Calculated properties

NaCuPdF₆ (space group P4₂nm, no. 102) by r2SCAN -> formation energy per atom -1.95 eV atom⁻¹
Ti₃IrPtIn₃ (space group P6̄, no. 174) by r2SCAN -> formation energy per atom -0.63 eV atom⁻¹
Li₂BaGeS₄ (space group I4̄2m, no. 121) by r2SCAN -> formation energy per atom -1.46 eV atom⁻¹
Fe(CO₃)(O₂) (space group P1, no. 1) by r2SCAN+U+rVV10 -> formation energy per atom -1.06 eV atom⁻¹